First-principles data

GGA-PBEsol predicts that SrCdF$_{4}$ [P4/mmm] has a lowest optical phonon at the zone centre (negative if imaginary) of 109.2 cm⁻¹. PBE+U gives Cs$_{6}$Mn$_{2}$O$_{7}$ [P2$_{1}$/c] an energy of formation of -1.71 eV per atom. PET-OMat-S (machine-learned potential) predicts that TaAlCSi [R3m] has a bulk modulus of 160 GPa. GGA-PBEsol gives HgS [P3121] (at 4 GPa) (remark: doubtful) a mean distance to the nearest neighbour of 2.681 Å, a shortest distance from Hg to its first shell of neighbours of 2.681 Å and a longest distance from Hg to its first shell of neighbours of 2.711 Å. RPBE predicts that MgZn$_{2}$Se$_{3}$ [Imm2] (+3% [001] uniaxial strain) has a calculated band gap of 1.52 eV. GGA-PBE predicts that R8 Si [R-3] (remark: doubtful) has a shear modulus (Hill average) of 61.04 GPa, a Young's modulus (Hill average) of 146.2 GPa, a Poisson's ratio (Hill average) of 0.197, a Vickers hardness (empirical estimate) of 9.216 GPa, a longitudinal speed of sound in a polycrystal of 7.948 km/s and a transverse speed of sound in a polycrystal of 4.881 km/s. As measured, Si (Fd-3m) has a Young's modulus of 165 GPa (single crystal, whisker) and a longitudinal speed of sound of 8.43 km/s (approximate). As measured, Si (cubic, Fd-3m) has a Poisson's ratio of 0.28 and a transverse speed of sound of 5.344 km/s (0 K). As measured, Si (diamond cubic, Fd-3m) has a shear modulus of 63.7 GPa (300 K, square root of c44(c11-c12)/2 from single-crystal constants). As measured, Si (diamond, Fd-3m) has a Knoop hardness of 1150 kgf/mm² (300 K). MACE-MPA-0 (machine-learned potential) predicts that Cr$_{3}$Pb [Pm-3n] has a shear modulus (Hill average) of 22.96 GPa, a Young's modulus (Hill average) of 65.33 GPa, an elastic constant C11 of 236.8 GPa, an elastic constant C12 of 92.58 GPa, an elastic constant C44 of 7.93 GPa and a Poisson's ratio (Hill average) of 0.423. r²SCAN gives AgAl$_{3}$ [Pm-3m] (remark: doubtful: it includes the strain energy of another functional's geometry) an energy of formation of 0.08 eV per atom.